DFT results

With GGA-PBEsol, we obtain for TiSiC2 (No. 186) a calculated energy band gap of 1.1 eV.
Calculations on α-quartz SiO2 (P3121) (+2% uniaxial strain along [0001]) with GW (G0W0@PBE) yield a calculated energy band gap of 8.8 eV. As measured, unstrained SiO2 (quartz, P3121) has a band gap of 9.0 eV (approximate).
Calculations on KAs4O6I (No. 191) with HSE06@PBE yield a calculated energy band gap of 3.4 eV.
Calculations on Pt4SSe4Te3 (No. 156) (+1.5% (0001) biaxial strain, out-of-plane dimension fixed) with PBE+D3(BJ) yield a calculated energy band gap of 0.0 eV.